{"formula": "bcc Fe", "case": "(111) surface plane, film thickness 7.4 Å", "xc": "DFT-PBE", "magnetic moment [Bohr magnetons per atom]": 2.53}
{"formula": "Fe3Si", "sg": "Fm-3m, #225", "case": "(110) surface plane, film thickness 5.9 Å", "xc": "DFT-PBEsol", "electronic DOS in a window of about ±0.2 eV centered on the Fermi energy [states/eV per atom]": 0.922, "spin polarization around the Fermi energy [%]": -35.06, "largest atomic spin magnetic moment [μB]": 2.544}